formula  space group  method  result
C9H9Cl3  P-1, #2  r²SCAN+rVV10  stiffness coefficient c24 0.5 GPa; stiffness coefficient c25 -2.3 GPa; stiffness coefficient c26 -0.5 GPa; stiffness coefficient c34 0.8 GPa; stiffness coefficient c35 -7.6 GPa; stiffness coefficient c36 -0.7 GPa
PS3F  Pc, #7  r²SCAN+rVV10  stiffness coefficient c11 28.4 GPa; stiffness coefficient c12 5.9 GPa; stiffness coefficient c13 2.7 GPa; stiffness coefficient c22 25.7 GPa; stiffness coefficient c23 8.6 GPa; stiffness coefficient c33 21.0 GPa
IrBi6O12  R-3, #148  r²SCAN  stiffness coefficient c11 108 GPa; stiffness coefficient c12 53.3 GPa; stiffness coefficient c13 47.1 GPa; stiffness coefficient c33 192 GPa; stiffness coefficient c44 25.5 GPa; stiffness coefficient c14 14.8 GPa
Al5CuTe8  C2, #5  r²SCAN+rVV10  stiffness coefficient c46 0.0 GPa
Sc8RhCu2  C2/m  r²SCAN  stiffness coefficient c46 0.2 GPa
TaRuIrZn  F-43m  r²SCAN  stiffness coefficient c11 399 GPa; stiffness coefficient c12 199 GPa; stiffness coefficient c44 148 GPa
LaSe2F  Pm, #6  r²SCAN+rVV10  stiffness coefficient c44 13.8 GPa; stiffness coefficient c55 10.0 GPa; stiffness coefficient c66 11.7 GPa; stiffness coefficient c15 4.7 GPa; stiffness coefficient c25 4.9 GPa; stiffness coefficient c35 9.7 GPa
Ga4MgY  Immm, #71  r²SCAN  stiffness coefficient c44 49.4 GPa; stiffness coefficient c55 42.9 GPa; stiffness coefficient c66 65.8 GPa
C6H6BrClKNO3S  P2_1/c, #14  r²SCAN+rVV10  stiffness coefficient c44 4.4 GPa; stiffness coefficient c55 8.5 GPa; stiffness coefficient c66 5.3 GPa; stiffness coefficient c15 -7.5 GPa; stiffness coefficient c25 1.0 GPa; stiffness coefficient c35 -0.2 GPa
Bi2AlY6  P-62m, #189  r²SCAN+rVV10  stiffness coefficient c11 107 GPa; stiffness coefficient c12 43.2 GPa; stiffness coefficient c13 38.6 GPa; stiffness coefficient c33 87.9 GPa; stiffness coefficient c44 39.4 GPa
Cr2BaRb2O8  R-3m, #166  r²SCAN  stiffness coefficient c11 60.3 GPa; stiffness coefficient c12 33.6 GPa; stiffness coefficient c13 26.6 GPa; stiffness coefficient c33 70.1 GPa; stiffness coefficient c44 21.5 GPa; stiffness coefficient c14 -1.5 GPa
La2Pd4GaSi3  P-4m2  r²SCAN  stiffness coefficient c11 189 GPa; stiffness coefficient c12 69.3 GPa; stiffness coefficient c13 110 GPa; stiffness coefficient c33 168 GPa; stiffness coefficient c44 61.1 GPa; stiffness coefficient c66 26.9 GPa